DFT results

## PbCdSnS₃ [P3m1], under biaxial strain of -1.5% in the (0001) plane
HSE06 results
softest optical mode frequency at q = 0 (negative if unstable): 44.43 1/cm

## NaTlS2 [P-6m2]
PBEsol results
softest optical mode frequency at q = 0 (negative if unstable): 84.35 1/cm

## Ca3SiO [Imma], -2% biaxial strain in the (001) plane
r2SCAN results
softest optical mode frequency at q = 0 (negative if unstable): 26.42 1/cm

## Cd₅S₂Se₃ [R3m]
PET-OMat-S (machine-learned potential) results
softest optical mode frequency at q = 0 (negative if unstable): 25.63 1/cm

## NbRu₂Pt [P4/mmm], applied [100]–[001] shear of +3.38%
PBEsol results
softest optical mode frequency at q = 0 (negative if unstable): 126.2 1/cm

## Hg₆ZnS₂Se₅ [R3m], applied [0001]–[11̄00] shear of +1.12%
PET-MAD-S 1.6 (machine-learned potential) results
softest optical mode frequency at q = 0 (negative if unstable): 13.79 1/cm

## SnSi4C5 [I-4m2]
GFN1-xTB (tight binding) results
softest optical mode frequency at q = 0 (negative if unstable): 119.6 1/cm

## LaAgIn5 [P4/mmm]
HSE06 results
softest optical mode frequency at q = 0 (negative if unstable): 53.96 1/cm